Computed values

compound  space group  case  method  remark  result
pristine AlN(101̄0)  -  N atom (in C2H6N; bonded to 2 C, and to Al of the surface) of the adsorbed product of the step SiMe3(NMe2) → SiMe3* + NMe2*, coverage 1.08 per nm²  r2SCAN ΔSCF on r2SCAN+rVV10 geometries  its lab check passed, but had no case like this; the product may have lower forms  binding energy Eb of the nitrogen 1s level with respect to the vacuum level of the surface without adsorbates (calibrated to one measured line) 402.19 eV; N 1s binding energy shift relative to the substrate peak 1.08 eV; initial-state component of the N 1s binding energy shift with respect to the substrate line 0.29 eV; final-state relaxation term in BE(N 1s) − BE(substrate N 1s) 0.79 eV
Si(111), with one H on each top Si atom  -  etch step (*Si)GeH2F + HF(g) + H2O(g) → *SiH + GeH2F2(g) + H2O(g) (HF breaking the last Ge-Si back bond, with H2O as the proton's relay), 1.15 nm² cell  r2SCAN+rVV10  -  ν_imag(TS) (lower bound) 1049 cm⁻¹
bare molybdenum(110)  -  inhibitor layer of acetylacetone (enol) (bound by Hacac → C5H7O2* + ½ H2), 1.54 nm² cell  optB88-vdW//r2SCAN+rVV10  r2SCAN+rVV10 missed its lab check on layers' densities and losses; this form may be reached only by further steps  saturated surface coverage, with filling stopped when sites run out or the energy gain per further molecule is more than 2.0 eV below that of the first 3.3 molecules per nm²
2H-WSe₂  -  Ru_W  r2SCAN+rVV10 with HSE06 band edges  less sure for a partly filled d or f shell; a charge may not be stable  (1+/2+) thermodynamic transition level above the valence band edge 0.13 eV; (1+/2+) thermodynamic transition level below the conduction band edge 1.37 eV
a single Rh adatom on Ir(100)  -  -  transition-state theory on RPBE with r2SCAN+rVV10's prefactor  the same calculation in r2SCAN+rVV10 missed its lab check on barriers  Γ_hop per path in the easiest direction at 25 °C 0.00025 s⁻¹; Γ_hop per path in the easiest direction at 100 °C 0.42 s⁻¹; Γ_hop per path in the easiest direction at 250 °C 2000 s⁻¹; Γ_hop per path in the easiest direction at 400 °C 220000 s⁻¹
zb-AlN:Zn,V with Zn on 16.7% and V on 8.33% of cation sites  -  stress-free, one quasi-random Al36Zn8V4N48 cell  r2SCAN+rVV10  not checked against measurements  a-axis length 4.409 angstrom
3C-SiC  F4̄3m  Sb_C, charge +1, no free-carrier scattering  PBEsol (partly with r2SCAN force constants) + T-matrix and Boltzmann transport  the same calculation in r2SCAN missed its lab check on dopants that give free carriers; the defect's scattering is probably a little low; may not be converged in the phonon mesh  phononic thermal conductivity at room temperature with 1 × 10¹⁷ defects per cubic centimeter 477 W m⁻¹ K⁻¹; κ_lat(300 K) at a defect concentration of 1×10¹⁸ cm⁻³ 446 W m⁻¹ K⁻¹; kL (300 K, defect conc. 1e19 cm⁻³) 346 W m⁻¹ K⁻¹; κL at room temperature with 1 × 10²⁰ defects/cm³ 167 W m⁻¹ K⁻¹
hydroxylated monoclinic ZrO2(-111), with 4.5 bridging OH per nm²  -  reaction [C4H9S]* + Ru(tmm)(CO)3 → [C4H9S]Ru(tmm)(CO)2* + CO (Ru(tmm)(CO)3 = tricarbonyl(trimethylenemethane)ruthenium) at a full inhibitor layer of butanethiol (bound by BuSH + OH* → C4H9S* + H2O; 3.0 per nm²), less one molecule per cell,, 1.33 nm² cell  r2SCAN+rVV10  an unconfirmed saddle  Bader charge of the reacting S atom at the transition state -0.52 e; Bader charge of the reacting Ru atom at the transition state 0.89 e; Bader charge of the reacting C atom at the transition state 1.06 e
the reaction SiH4* → SiH3* + H* on Si-terminated NbSi2(10-12)  -  -  r2SCAN+rVV10//rev-vdW-DF2  not checked against measurements  reaction energy with each species adsorbed separately -0.61 eV
polar Pca2₁ ZrO₂ containing Cr on 18.8% of cation sites together with compensating O-site vacancies on 4.69% of O sites  -  stress-free, one quasi-random Zr26Cr6O61 cell, single domain, axis 1 the long one and 3 along the polarization as counted from fluorite  r²SCAN  not checked against measurements; the polar phase is strongly distorted  33 component of the piezoelectric strain tensor d -6.4 pm/V; 31 component of the piezoelectric strain tensor d -0.6 pm/V; 32 component of the piezoelectric strain tensor d -2.1 pm/V; 15 component of the piezoelectric strain tensor d -1.0 pm/V; 24 component of the piezoelectric strain tensor d 6.5 pm/V; substrate-clamped piezoelectric response d33,f along c -6.90 pm/V
perovskite SrTiO3 with 3 Ba for Sr in 4 formula units  -  lowest arrangement found, stress-free, space group Pm  DFT-LDA  not checked against measurements; a lower form of the perovskite cell exists  calculated Eg 2.0 eV
a-Al₂O₃ (7.2 OH/nm²)  -  reaction [C5H7O2]* + Hf(NMe2)4 → NMe2* + [C5H7O2]Hf(NMe2)3* (Hf(NMe2)4 = tetrakis(dimethylamido)hafnium) at a full inhibitor layer of acetylacetone (enol) (bound by Hacac + OH* → C5H7O2* + H2O; 3.6 per nm²), 1.11 nm² cell, gas at 10 Pa  transition-state theory on HSE06-D3(BJ)//r2SCAN+rVV10  not checked against measurements; a higher saddle may lie on the way; from a constrained structure, not a true saddle; one patch of a glass that a learned potential made; the product can fall back, so it assumes a further step that takes 1 s; the slab has a lower form; with estimated vibrations  log10(r_net / s⁻¹) per site at 150 °C, competing reactions neglected -21.7; log10(r_net / s⁻¹) per site at 250 °C, competing reactions neglected -21.1; log10(r_net / s⁻¹) per site at 350 °C, competing reactions neglected -20.7
Pd2Ga  Pnma  r2SCAN structure, axes b < a < c  LAK  -  mean Fermi velocity vF 6.53 ×10⁵ m/s
ZnO  -  Au_Zn, charge 0, spin 1/2, about Cs symmetry, nucleus: O with 4 Zn at 1.97 to 2.00 Å, 5.31 Å from the atom with the most spin  DD-PBE0 on HSE06 geometries  rough, as it's sensitive to the k-mesh  isotropic part of the ¹⁷O hyperfine tensor -3.42 MHz; anisotropic ¹⁷O hyperfine coupling constant b (A∥ = a + 2b) -1.38 MHz
the reaction Mo(NH3)(CO)2* → Mo(NH3)(CO)* + CO* on Mo/N-terminated β-Mo2N(001)  -  -  harmonic transition-state theory on rev-vdW-DF2  this method missed its lab check on barriers; no saddle, as the path falls straight to the products  log10 of the reverse rate coefficient in s⁻¹ per surface site at 300 °C, for unit coverages of the reacting species 11.3
Ta₂C  P3̄m1  Ru_C  PBEsol on r2SCAN geometries  not checked against measurements  solution energy of Ru relative to bulk Ru and diamond 7.06 eV